DFT results

## monoclinic C6H14N8NiO2 (P21/c)
SCAN results
calculated lowest direct bandgap: 1.646 eV

## Pb3Sc2O6 (I4/mmm)
r²SCAN results
calculated lowest direct bandgap: 1.646 eV

## rhombohedral KIrTe2 (R-3m)
evGW@r²SCAN results
calculated lowest direct bandgap: 1.824 eV

## tetragonal ordered In0.2Sc0.8N (I4/m)
optB88-vdW results
calculated lowest direct bandgap: 1.501 eV

## monoclinic Na4K2I5Cl (C2/m), +3.6% shear strain between [010] and [001]
PBEsol results
calculated lowest direct bandgap: 3.422 eV

## C4H6Se2 (P21/c)
DD-RSH-CAM results
calculated lowest direct bandgap: 3.455 eV

## In3GaTa4O16 (C2), on the lattice of In3GaV4O16
MS2 results
calculated lowest direct bandgap: 4.495 eV

## monoclinic BaScLiTe3 (P21/m)
HSE06 results
calculated lowest direct bandgap: 1.303 eV